Simulation summary

1. Ru in P63/mmc, cleavage through a sheet of Cu on Ru sites in the (0001) plane, 3.95 Cu per nm² or 1 per 4 primitive cells of the plane, neutral cell, cut between atomic planes 2.13 Å apart: r2SCAN+rVV10 on r2SCAN geometries (remark: not checked against measurements) change in the rigid work of separation per Cu atom (from the pure crystal's) -1.13 eV, peak traction (in rigid separation, estimated at r2SCAN's peak opening) 37.7 GPa, relative change in the peak traction (from the pure crystal's, estimated at r2SCAN's peak opening) -10.2 %